ωB97X-D3(BJ) predicts that the gas-phase addition MoO2(acac)2 + Si2H6 → MoO(SiH3O)(SiH3)(acac)2 (acac: acetylacetonate) (remark: a species has a lower, rearranged form) has an entropy change of the reaction at 298 K and 1 bar of -180.1 J/(mol K) and a zero-point vibrational energy contribution to the heat of reaction of 11.7 kJ mol⁻¹.
ωB97X-D3(BJ) predicts that the protolytic elimination of HCl from Mo(NH2)Cl3 + NH3 to form Mo(NH2)2Cl2 in the gas phase has an entropy change of the reaction at 298 K and 1 bar of -7.6 J/(mol K) and a zero-point vibrational energy contribution to the heat of reaction of -8.5 kJ mol⁻¹.
ωB97X-D3(BJ) predicts that the vapor-phase protonolysis of Hf(N(CH3)2)4 with N2H4, yielding Hf(N(CH3)2)3(NH2NH) + HN(CH3)2 has an entropy change of the reaction at 298 K and 1 bar of 8.0 J/(mol K) and a zero-point vibrational energy contribution to the heat of reaction of 2.7 kJ mol⁻¹.
ωB97X-D3(BJ) gives the gas-phase ligand exchange PtH(MeCp)(CH3)2 + SiH4 → PtH2(MeCp)(CH3) + SiH3CH3 an entropy change of the reaction at 298 K and 1 bar of 8.5 J/(mol K) and a zero-point vibrational energy contribution to the heat of reaction of 3.0 kJ mol⁻¹.
ωB97X-D3(BJ) predicts that the protolytic elimination of CH4 from SiH(CH3)3 + HBr to form SiHBr(CH3)2 in the gas phase has an entropy change of the reaction at 298 K and 1 bar of 3.2 J/(mol K) and a zero-point vibrational energy contribution to the heat of reaction of 8.8 kJ mol⁻¹.
ωB97X-D3(BJ) predicts that the gas-phase abstraction Ru(chd)(CO)3 + O → Ru(cyclo[CH2CHCHCHCHCH])(CO)3 + OH (chd: 1,3-cyclohexadiene) has an entropy change of the reaction at 298 K and 1 bar of 44.2 J/(mol K) and a zero-point vibrational energy contribution to the heat of reaction of -15.2 kJ mol⁻¹.
ωB97X-D3(BJ) predicts that the gas-phase protolysis Ru(acac)2(CO)2 + HI → Ru(acac)I(CO)2 + Hacac (Hacac: acetylacetone (enol), acac: acetylacetonate) has an entropy change of the reaction at 298 K and 1 bar of 49.6 J/(mol K) and a zero-point vibrational energy contribution to the heat of reaction of 11.6 kJ mol⁻¹.
ωB97X-D3(BJ) gives the bimolecular gas-phase insertion step GeH2 + AlH(CH3)2 → Al(GeH3)(CH3)2 an entropy change of the reaction at 298 K and 1 bar of -142.8 J/(mol K) and a zero-point vibrational energy contribution to the heat of reaction of 15.1 kJ mol⁻¹.
ωB97X-D3(BJ) predicts that the gas-phase abstraction pathway from CuI + SiCl3 to Cu + SiCl3I has an entropy change of the reaction at 298 K and 1 bar of -46.9 J/(mol K) and a zero-point vibrational energy contribution to the heat of reaction of 2.5 kJ mol⁻¹.
ωB97X-D3(BJ) gives the gas-phase ligand exchange MoOF4 + Al(N(CH3)2)3 → MoO(N(CH3)2)F3 + Al(N(CH3)2)2F an entropy change of the reaction at 298 K and 1 bar of 34.1 J/(mol K) and a zero-point vibrational energy contribution to the heat of reaction of -0.2 kJ mol⁻¹.
ωB97X-D3(BJ) gives the gas-phase abstraction Pt(CH3)3Cp + H → Pt(CH2)(CH3)2Cp + H2 an entropy change of the reaction at 298 K and 1 bar of 23.2 J/(mol K).
ωB97X-D3(BJ) predicts that the gas-phase addition pathway from OsO4 + GeH4 to OsO2(GeH3O)(OH) has an entropy change of the reaction at 298 K and 1 bar of -113.6 J/(mol K) and a zero-point vibrational energy contribution to the heat of reaction of 15.5 kJ mol⁻¹.
ωB97X-D3(BJ) gives the protolytic elimination of CH3CHCH2 from Mo(CH2CHCH2)4 + CH3OH to form Mo(CH2CHCH2)3(CH3O) in the gas phase an entropy change of the reaction at 298 K and 1 bar of 53.2 J/(mol K) and a zero-point vibrational energy contribution to the heat of reaction of -10.4 kJ mol⁻¹.
ωB97X-D3(BJ) gives the gas-phase ligand exchange SnCl2 + SiH(CH3)3 → SnHCl + SiCl(CH3)3 an entropy change of the reaction at 298 K and 1 bar of -0.2 J/(mol K) and a zero-point vibrational energy contribution to the heat of reaction of -5.4 kJ mol⁻¹.
ωB97X-D3(BJ) predicts that the gas-phase reaction HfCpCl3 + SiH3OH → Hf(OSiH3)CpCl2 + HCl (second reactant: a molecular model of a lone silanol, in its smallest model; surface modeled: silica) has an entropy change of the reaction at 298 K and 1 bar of -26.2 J/(mol K).
PBE0-D3(BJ) gives the gas-phase reaction Cr(PF3)5 → Cr(PF3)4 + PF3 (remark: this method missed its lab check) an entropy change of the reaction at 298 K and 1 bar of 184 J/(mol K).
ωB97X-D3(BJ) gives the gas-phase ligand exchange MoO2(acac)2 + Zn(C2H5)2 → MoO2(C2H5)(acac) + Zn(C2H5)(acac) (acac: acetylacetonate) an entropy change of the reaction at 298 K and 1 bar of 17.0 J/(mol K) and a zero-point vibrational energy contribution to the heat of reaction of 1.0 kJ mol⁻¹.
ωB97X-D3(BJ) gives the protolytic elimination of HCl from NbH2Cl3 + H2 to form NbH3Cl2 in the gas phase an entropy change of the reaction at 298 K and 1 bar of 16.6 J/(mol K) and a zero-point vibrational energy contribution to the heat of reaction of 6.3 kJ mol⁻¹.
ωB97X-D3(BJ) predicts that the gas-phase protonolysis Ir(hfac)(CO)2 + N2H4 → Ir(NH2NH)(CO)2 + Hhfac (Hhfac: hexafluoroacetylacetone (enol), hfac: hexafluoroacetylacetonate) has an entropy change of the reaction at 298 K and 1 bar of 28.8 J/(mol K) and a zero-point vibrational energy contribution to the heat of reaction of 1.2 kJ mol⁻¹.
ωB97X-D3(BJ) predicts that the gas-phase ligand exchange PtH(CH3)(CO)2 + BH3 → PtH2(CO)2 + BH2CH3 has an entropy change of the reaction at 298 K and 1 bar of 16.7 J/(mol K) and a zero-point vibrational energy contribution to the heat of reaction of 1.0 kJ mol⁻¹.